Simulation summary

* Si-site Ga at the junction of amorphous Ti<sub>0.50</sub>(Si,Ge)0.50 with Si<sub>0.5</sub>Ge<sub>0.5</sub> (sample no. 11, layer 1, site no. 1, local environment: 2 Ge, 2 Si): r²SCAN (VASP, relaxed) E<sub>seg</sub> relative to the bulk -0.487 eV, electron SBH shift 0.597 eV, extra volume due to the impurity atom 2.15 Å^3
* Si-site Sb at the junction of amorphous Ti<sub>0.50</sub>(Si,Ge)0.50 with Si<sub>0.5</sub>Ge<sub>0.5</sub> (sample no. 7, layer 3, site no. 1, local environment: 3 Ge, 1 Si): r²SCAN (VASP, unrelaxed) E<sub>seg</sub> relative to the bulk -0.432 eV, electron SBH shift -0.959 eV
* Ga substituting for Si in plane 3 (site 1, 4 Si neighbors) at the a-Ti<sub>0.50</sub>Si<sub>0.50</sub>/Si interface, sample 22: r²SCAN (VASP, relaxed) E<sub>seg</sub> relative to the bulk -0.294 eV, electron SBH shift 0.573 eV, extra volume due to the impurity atom 1.33 Å^3
* In substituting for Si in plane 2 (site 3, 4 Si neighbors) at the a-Ti<sub>0.33</sub>Si<sub>0.67</sub>/Si interface, sample 4: r²SCAN (VASP, relaxed, spin orbit: False) E<sub>seg</sub> relative to the bulk -0.599 eV, electron SBH shift 0.381 eV, extra volume due to the impurity atom 8.63 Å^3
* Se_Si in the film at the a-Ti<sub>0.50</sub>Si<sub>0.50</sub>/Si interface (wide sample 5, site 6, coordination: 4 Ti, 2 Si): r²SCAN (VASP, relaxed) E<sub>seg</sub> relative to the bulk -1.92 eV, electron SBH shift 0.131 eV, extra volume due to the impurity atom 0.787 Å^3
* Sb substituting for Ge in plane 4 (site 1, 4 Ge neighbors) at the a-Ti<sub>0.50</sub>Ge<sub>0.50</sub>/Ge interface, sample 1: HSE06+SOC E<sub>seg</sub> relative to the bulk -0.436 eV, electron SBH shift -0.628 eV
* B substituting for Si in plane 5 (site 4, 4 Si neighbors) at the a-Ti<sub>0.50</sub>Si<sub>0.50</sub>/Si interface, sample 1: r²SCAN (our DFT code, unrelaxed) E<sub>seg</sub> relative to the bulk -0.51 eV, electron SBH shift 0.904 eV
* P for Si in plane 2 (site 3, with 1 Ti, 2 Ge and 2 Si as neighbours) at a contact of amorphous Ti0.62(Si,Ge)0.38 on Si0.5Ge0.5, sample 2: HSE06+SOC E<sub>seg</sub> relative to the bulk -0.755 eV, electron SBH shift -0.199 eV